Calculated properties

PtTeSe/In2Se3-oct van der Waals heterostructure by r2SCAN+rVV10 → binding energy 14.89 meV/Å², spacing 3.325 Å, interface dipole -0.047 eV
PtTeS on Mo0.75W0.25S2 by r2SCAN+rVV10 → binding energy 16.60 meV/Å², spacing 3.31 Å, interface dipole 0.119 eV